Computed values

amorphous In-Ga-Zn-O (In:Ga:Zn = 1:1:4), Ga atom (bonded to 4 O; 2.83 Å from the defect) at interstitial H (charge +1; as a hydroxyl; nearest metals Zn at 2.4 Å, Ga at 2.4 Å, Zn at 2.6 Å, In at 2.7 Å and Ga at 2.8 Å)
functional: r²SCAN
remark: such values missed their lab check; a learned potential made the glass; includes a lasting rearrangement of the glass
⁷¹Ga QCC (C_Q): 16.7 MHz
electric field gradient asymmetry parameter: 0.20

amorphous In-Ga-Zn oxide (In:Ga:Zn = 10:1:1), In atom (bonded to 6 O; 3.50 Å from the defect) at an O vacancy (charge 0; the missing O was bonded to 2 Ga and 1 Zn; nearest metals Ga at 1.5 Å, Ga at 1.7 Å, Zn at 2.1 Å, Ga at 3.2 Å and In at 3.5 Å)
functional: r²SCAN
remark: such values missed their lab check, which had only other elements; a learned potential made the glass; it may ionize in a larger cell
C_Q(¹¹⁵In): -233 MHz
electric field gradient asymmetry parameter: 0.24

m-zirconium oxide, Ti_Zr–C_O pair, charge +1, spin 1/2, on the O site with 3 Zr at a mean 2.09 Å, about C1 symmetry, nucleus: Zr with 6 O at 2.04 to 2.28 Å and 1 C at 2.69 Å, 2.69 Å from the atom with the most spin
functional: PBEsol on HSE06 geometries
remark: not checked against measurements; this charge is never the stable one
CQ(⁹¹Zr): -50.5 MHz

Ga vacancy near the interface of Si3N4 on the polar faces of Al0.25Ga0.75N, interface 1 (Si3N4 against metal-polar (0001) Al0.25Ga0.75N), 0.7 Å into Al0.25Ga0.75N, bonded to 4 N
functional: HSE
remark: one site in one model; a metastable level; this method missed its lab check
(0/-1) charge transition level above the VBM of Al0.25Ga0.75N: 1.68 eV
EC − Et (0/-1, Al0.25Ga0.75N): 2.05 eV
Et − Ev (0/-1), a-Si3N4: 0.93 eV
depth of the (0/-1) defect level below the conduction band edge of amorphous Si3N4: 3.51 eV